Computed values

1. fluorinated monoclinic HfO2(-111), with 18.3 F per nm², surface Hf atom (bonded to 5 F and 2 O, and to Cl of the adsorbate; 1.0 Å below the adsorbate-free surface's top heavy atom) beside intact adsorbed TaCl5, coverage 0.76 per nm²: r2SCAN ΔSCF on r2SCAN+rVV10 geometries (remark: its lab check passed, but had no case like this; the surface is metastable, as it has a lower form; partly dissociated, with a bond stretched by over 18%; its calibration, in a metal, may not carry over; a bond of the surface opens; less sure, as electrons probably drifted into a level that the hole pulls down; less sure for a transition metal in a compound) Hf 4f7/2 BE (vs. E_vac of the adsorbate-free surface, one-point calibration to experiment) 25.73 eV